| Formula | Space group | Method | Remark | E_f [eV/atom] |
|---|---|---|---|---|
| TmCd3 | Pm-3m | SevenNet-l3i5 (machine-learned potential) | - | -0.24 |
| HfInSe2 | R-3m | PBEsol | - | -0.93 |
| TaTi3C2Si2 | Pmm2 | PBEsol | - | -0.36 |
| Rh2NiCu5 | C2/m | r2SCAN | doubtful: it includes the strain energy of another functional's geometry | 0.10 |
| CsLaSi2O6 | P4/mmm | rSCAN | doubtful: it includes the strain energy of another functional's geometry | -2.57 |
| Mo4IrCoSi2 | P-4m2 | HSE06 | - | -0.14 |
| Mg4Pt2PdZn | R-3m | r2SCAN | - | -0.69 |
| UPd2Sn2 | I4/mmm | PBEsol | - | -0.20 |